Calculated properties

We ran a mean-field microkinetic model on rev-vdW-DF2 (worse than guessing on published processes) on Cu(111) substrate under thermal ALD of Cu (Cu(hfac)(cod) dose, then NH3) (doses: 10 Pa for 2 s then 100 Pa for 10 s, with 5 s purges, cod: 1,5-cyclooctadiene, hfac: hexafluoroacetylacetonate) (remark: this model missed its lab check; the precursor already loosens a ligand as it lands; the model has no sink for the precursor's carbon, so any that stays limits growth; saturation is unsure, as dense layers rebuild the surface; no growth of Cu, with solid C favoured; that may be false, as this functional puts deposition too far uphill) and found that its net Cu growth per cycle (100 °C) is 0.011 atoms/nm², its net Cu growth per cycle (300 °C) is 0.00 atoms/nm² and its net Cu growth per cycle (400 °C) is 0.00 atoms/nm².